Q: What does r2SCAN+rVV10 give for Tl3S2 [Pm]?
A: The incompressibility is 23 GPa.

Q: What does DFT (PBEsol) give for Ti2PbC MAX phase?
A: The incompressibility is 132 GPa.

Q: What does r2SCAN+U+rVV10 give for güggenite (Cu2MgO3)?
A: The incompressibility is 120 GPa.

Task: estimate the r2SCAN meta-GGA result for Cr2IrAl2B2 [Cmmm].
Answer: incompressibility 246 GPa

Q: What does r2SCAN meta-GGA give for MnS [P6_3/mmc]?
A: The incompressibility is 79 GPa.
Experimentally, MnS (alabandite, Fm-3m) has a bulk modulus of 72 GPa (powder, isothermal, static compression).

Q: What does r2SCAN meta-GGA give for La3RuIn [P6_3/mmc]?
A: The incompressibility is 43 GPa.

Task: estimate the r2SCAN+rVV10 result for NaYCl4 [P-1].
Answer: incompressibility 26 GPa

Task: estimate the r2SCAN meta-GGA result for Ni2Ge [Pnma].
Answer: incompressibility 185 GPa